Simulation summary

Compound & System & Method & Remark & Energy change from the stoichiometric interface (relative to N2 at 0 K, uncorrected) [eV per N removed] \\
\hline
wurtzite AlN(0001) film sandwiched between two Pt(111) electrodes under short-circuit boundary conditions & 8 cation planes thick, fcc Pt strained to fit the film, abrupt single-domain model, with 1/3 N removed for each outermost cation at its top interface, polarized away from the top interface & RPBE on r2SCAN+rVV10 geometries & not checked against measurements; an electrode reconstructed; an electrode reconstructed in the reference capacitor; includes any change in the interface's reconstruction & 0.86 \\